First-principles data

Task: estimate the rev-vdW-DF2 result for CH2CCH on the (10-11) surface of ruthenium.
Answer: net Bader charge on the adsorbate -0.66 e, work function change on adsorption (one adsorbate per 0.93 nm²) -0.45 eV and highest harmonic wavenumber of the adsorbate 3002 cm-1